Calculated properties

* Li<sub>2</sub>RhAl (F-43m, no. 216), crystal structure from r2SCAN: PBEsol + Boltzmann transport with a constant mean free path (remark: not checked against measurements) Δρ<sub>⊥</sub>/ρ<sub>0</sub> (orbital, averaged over three axes, Bλ = 100 T·nm) 0.66 %, Δρ<sub>⊥</sub>/ρ<sub>0</sub> (orbital, averaged over three axes, Bλ = 1000 T·nm) 22 %, orbital LMR at B × MFP = 100 T nm (mean of three axes) 0.22 %, orbital LMR at B × MFP = 1000 T nm (mean of three axes) 5.2 %
* NbPdSi (Pnma, no. 62), r2SCAN-optimized geometry with lattice parameters b < a < c: PBEsol + Boltzmann transport with a constant mean free path (remark: not checked against measurements) Δρ<sub>⊥</sub>/ρ<sub>0</sub> (orbital, averaged over three axes, Bλ = 100 T·nm) 2.6 %, Δρ<sub>⊥</sub>/ρ<sub>0</sub> (orbital, averaged over three axes, Bλ = 1000 T·nm) 65 %, orbital LMR at B × MFP = 100 T nm (mean of three axes) 1.6 %, orbital LMR at B × MFP = 1000 T nm (mean of three axes) 28 %
* Pd<sub>3</sub>Pb<sub>2</sub>Se<sub>2</sub> (R-3m, no. 166), crystal structure from r2SCAN: HSE06 + Boltzmann transport with a constant mean free path (remark: not checked against measurements) Δρ<sub>⊥</sub>/ρ<sub>0</sub> (orbital, averaged over three axes, Bλ = 100 T·nm) 3.0 %, Δρ<sub>⊥</sub>/ρ<sub>0</sub> (orbital, averaged over three axes, Bλ = 1000 T·nm) 100 %, orbital LMR at B × MFP = 100 T nm (mean of three axes) 1.1 %, orbital LMR at B × MFP = 1000 T nm (mean of three axes) 18 %
* Ir<sub>2</sub>Al<sub>9</sub> (P2<sub>1</sub>/c, no. 14), relaxed using the r2SCAN functional, a the shortest axis and c the longest: LAK + Boltzmann transport with a constant mean free path (remark: not checked against measurements) Δρ<sub>⊥</sub>/ρ<sub>0</sub> (orbital, averaged over three axes, Bλ = 100 T·nm) 2.5 %, Δρ<sub>⊥</sub>/ρ<sub>0</sub> (orbital, averaged over three axes, Bλ = 1000 T·nm) 56 %, orbital LMR at B × MFP = 100 T nm (mean of three axes) 1.3 %, orbital LMR at B × MFP = 1000 T nm (mean of three axes) 25 %
* Mg<sub>3</sub>Au (P-3c1, no. 165), crystal structure from r2SCAN: HSE06 + Boltzmann transport with a constant mean free path (remark: not checked against measurements) Δρ<sub>⊥</sub>/ρ<sub>0</sub> (orbital, averaged over three axes, Bλ = 100 T·nm) 9.7 %, Δρ<sub>⊥</sub>/ρ<sub>0</sub> (orbital, averaged over three axes, Bλ = 1000 T·nm) 120 %, orbital LMR at B × MFP = 100 T nm (mean of three axes) 5.3 %, orbital LMR at B × MFP = 1000 T nm (mean of three axes) 43 %
* V3GeN (Cmcm), r2SCAN structure, axes a < c < b: r2SCAN + SOC + Boltzmann transport with a constant mean free path (remark: not checked against measurements; a lower, magnetic state may exist) Δρ<sub>⊥</sub>/ρ<sub>0</sub> (orbital, averaged over three axes, Bλ = 100 T·nm) 2.3 %, Δρ<sub>⊥</sub>/ρ<sub>0</sub> (orbital, averaged over three axes, Bλ = 1000 T·nm) 44 %, orbital LMR at B × MFP = 100 T nm (mean of three axes) 0.78 %, orbital LMR at B × MFP = 1000 T nm (mean of three axes) 14 %
* Ba<sub>2</sub>Cd<sub>3</sub>Bi<sub>4</sub> (Cmce, no. 64), r²SCAN geometry, a < c < b setting: PBEsol + Boltzmann transport with a constant mean free path (remark: not checked against measurements; without dispersion, so weakly bound layers or chains may lie too far apart) Δρ<sub>⊥</sub>/ρ<sub>0</sub> (orbital, averaged over three axes, Bλ = 100 T·nm) 4.1 %, Δρ<sub>⊥</sub>/ρ<sub>0</sub> (orbital, averaged over three axes, Bλ = 1000 T·nm) 96 %, orbital LMR at B × MFP = 100 T nm (mean of three axes) 2.4 %, orbital LMR at B × MFP = 1000 T nm (mean of three axes) 37 %
* HfIr<sub>3</sub>B<sub>4</sub> (P6<sub>3</sub>/m, no. 176), crystal structure from r2SCAN: PBEsol + Boltzmann transport with a constant mean free path (remark: not checked against measurements) Δρ<sub>⊥</sub>/ρ<sub>0</sub> (orbital, averaged over three axes, Bλ = 100 T·nm) 0.77 %, Δρ<sub>⊥</sub>/ρ<sub>0</sub> (orbital, averaged over three axes, Bλ = 1000 T·nm) 29 %, orbital LMR at B × MFP = 100 T nm (mean of three axes) 0.49 %, orbital LMR at B × MFP = 1000 T nm (mean of three axes) 19 %